According to HSE06 (partly with r²SCAN force constants) + T-matrix and Boltzmann transport, the Zn_C defect in zinc-blende SiC (q = +1, 3 unpaired spins, without phonon-carrier scattering) (remark: the same calculation in r2SCAN missed its lab check on dopants that give free carriers; the defect's scattering is probably a little low; leaves out scattering by the defect's spin or reorientation; may not be converged in the phonon mesh; from a small supercell, whose images affect the defect strongly) has a n_defect for a 10% reduction in κL at 300 K of 2.2e+18 cm^-3 and a n_defect for a 50% reduction in κL at 300 K of 5.2e+19 cm^-3.
At the PBEsol (partly with r²SCAN force constants) + T-matrix and Boltzmann transport level, Ru on C's site in C (space group Fd-3m) (neutral) (remark: the same calculation in r2SCAN missed its lab check; from a small supercell, whose images affect the defect strongly) shows a n_defect for a 10% reduction in κL at 300 K of 1.5e+18 cm^-3 and a n_defect for a 50% reduction in κL at 300 K of 2.2e+19 cm^-3.
At the PBEsol (partly with r²SCAN force constants) + T-matrix and Boltzmann transport level, the Er_Ga defect in zinc indium gallium oxide ZnInGaO4 (space group R3m, #160) (ordered supercell, charge state 0, isotropic average) (remark: the same calculation in r2SCAN missed its lab check; the real, disordered material conducts heat much less well) shows a n_defect for a 10% reduction in κL at 300 K of 4.2e+19 cm^-3.
At the HSE06 (partly with r²SCAN force constants) + T-matrix and Boltzmann transport level, the Sr_Al defect in α-Al2O3 (space group R-3c, #167) (-1 charge state, Sr relaxed off-center, excluding scattering by free carriers, orientationally averaged) (remark: the same calculation in r2SCAN missed its lab check on dopants that give free carriers; the defect's scattering is probably a little low) shows a n_defect for a 10% reduction in κL at 300 K of 2e+19 cm^-3 and a n_defect for a 50% reduction in κL at 300 K of 3.5e+20 cm^-3.
At the PBEsol (partly with r²SCAN force constants) + T-matrix and Boltzmann transport level, the Bi_Ge defect in Ge (q = +1, no scattering by free electrons or holes) (remark: the same calculation in r2SCAN missed its lab check on dopants that give free carriers; the host's gap nearly or wholly closes in this functional) shows a n_defect for a 10% reduction in κL at 300 K of 9.3e+18 cm^-3 and a n_defect for a 50% reduction in κL at 300 K of 2.1e+20 cm^-3.
At the r²SCAN + T-matrix and Boltzmann transport level, the Pt_Al defect in aluminum nitride AlN (-3 charge state, Pt relaxed off-center, excluding scattering by free carriers, orientationally averaged) (remark: this method missed its lab check on dopants that give free carriers; the defect's scattering is probably a little low) shows a n_defect for a 10% reduction in κL at 300 K of 9.9e+17 cm^-3 and a n_defect for a 50% reduction in κL at 300 K of 2e+19 cm^-3.
According to HSE06 (partly with r²SCAN force constants) + T-matrix and Boltzmann transport, the Ir_Ga defect in gallium nitride GaN (q = +2, without phonon-carrier scattering, orientational average) (remark: the same calculation in r2SCAN missed its lab check on dopants that give free carriers; the defect's scattering is probably a little low; from a small supercell, whose images affect the defect strongly) has a n_defect for a 10% reduction in κL at 300 K of 2.5e+18 cm^-3 and a n_defect for a 50% reduction in κL at 300 K of 4.5e+19 cm^-3.
At the HSE06 (partly with r²SCAN force constants) + T-matrix and Boltzmann transport level, the Sb_As defect in gallium arsenide GaAs (charge-neutral) (remark: the same calculation in r2SCAN missed its lab check) shows a n_defect for a 10% reduction in κL at 300 K of 4.4e+19 cm^-3 and a n_defect for a 50% reduction in κL at 300 K of 7.7e+20 cm^-3.
At the r²SCAN + T-matrix and Boltzmann transport level, the Ti_Hf defect in baddeleyite-type HfO2 (uncharged defects, mean over crystal directions) (remark: this method missed its lab check; the host's anharmonic force constants fit less well than usual) shows a n_defect for a 10% reduction in κL at 300 K of 1.6e+20 cm^-3.
At the PBEsol (partly with r²SCAN force constants) + T-matrix and Boltzmann transport level, the Hf_In defect in indium arsenide InAs (q = +1, no scattering by free electrons or holes) (remark: the same calculation in r2SCAN missed its lab check on dopants that give free carriers; the defect's scattering is probably a little low; the host's gap nearly or wholly closes in this functional) shows a n_defect for a 10% reduction in κL at 300 K of 1.2e+19 cm^-3 and a n_defect for a 50% reduction in κL at 300 K of 1.9e+20 cm^-3.
At the HSE06 (partly with r²SCAN force constants) + T-matrix and Boltzmann transport level, Ga on Zn's site in wurtzite ZnO (space group P63mc) (charge +1, no free-carrier scattering, averaged over directions) (remark: the same calculation in r2SCAN missed its lab check on dopants that give free carriers; the defect's scattering is probably a little low) shows a n_defect for a 10% reduction in κL at 300 K of 1.4e+20 cm^-3.
At the HSE06 (partly with r²SCAN force constants) + T-matrix and Boltzmann transport level, the Pt_Sn defect in rutile SnO2 (space group P4_2/mnm, #136) (uncharged defects, mean over crystal directions) (remark: the same calculation in r2SCAN missed its lab check) shows a n_defect for a 10% reduction in κL at 300 K of 9.4e+19 cm^-3.
At the PBEsol (partly with r²SCAN force constants) + T-matrix and Boltzmann transport level, the Ru_B defect in c-BN (q = +1, no scattering by free electrons or holes) (remark: the same calculation in r2SCAN missed its lab check on dopants that give free carriers; the defect's scattering is probably a little low; from a small supercell, whose images affect the defect strongly) shows a n_defect for a 10% reduction in κL at 300 K of 3.3e+18 cm^-3 and a n_defect for a 50% reduction in κL at 300 K of 6.3e+19 cm^-3.
According to r²SCAN + T-matrix and Boltzmann transport, the Y_In defect in bixbyite In2O3 (space group Ia-3, #206) (In site with C2 symmetry, neutral charge state) (remark: this method missed its lab check) has a n_defect for a 10% reduction in κL at 300 K of 9.6e+20 cm^-3.
At the r²SCAN + T-matrix and Boltzmann transport level, the O_N defect in beta-Si3N4 (site: N 2c (3-fold axis), charge state: -1, w/o free-carrier scattering, directional avg.) (remark: this method missed its lab check on dopants that give free carriers; the defect's scattering is probably a little low; this method makes the pure crystal's conductivity far too high; a defect's relative effect may be much too large) shows a n_defect for a 10% reduction in κL at 300 K of 8.5e+18 cm^-3 and a n_defect for a 50% reduction in κL at 300 K of 1.4e+20 cm^-3.
At the HSE06 (partly with r²SCAN force constants) + T-matrix and Boltzmann transport level, the Ti_Ga defect in β-Ga2O3 (space group C2/m, #12) (q = +1 defect on the Ga(oct) site, excl. free-carrier scattering, directional avg.) (remark: the same calculation in r2SCAN missed its lab check on dopants that give free carriers; the defect's scattering is probably a little low; the change in the bonds probably reaches beyond the atoms calculated) shows a n_defect for a 10% reduction in κL at 300 K of 2.9e+20 cm^-3.